DFT results

1. BaSrCdAs2 (space group Cmc21), (110) surface, 8.7 Å film: MS-PBEl electron affinity χ 1.77 eV
2. Sc4Ga2O (space group I4/mmm), (100) surface, 4.2 Å film: r2SCAN+D3(BJ)-ATM electron affinity χ 2.89 eV
3. AlIn₄P₄Sb (space group No. 44), (100) surface plane, 8.4 Å film: PBEsol electron affinity χ 4.05 eV
4. SrHOBr (space group No. 12), (010) surface plane, 8.5 Å film: HSE06 electron affinity χ 1.49 eV
5. BaMgO2 (space group Pnma), (001) surface, 12.0 Å film: MS0 electron affinity χ 1.43 eV
6. Ga₂SeS (space group No. 6), sheet, 1 layer: r2SCAN+rVV10 electron affinity χ 3.57 eV
7. Cd₃MgS₂Se₂ (space group No. 160), (112̄0) surface plane, 8.4 Å film: PBEsol electron affinity χ 4.17 eV
8. AuCs₂Br₇ (space group No. 139), (100) surface plane, 11.9 Å film: PBEsol electron affinity χ 5.20 eV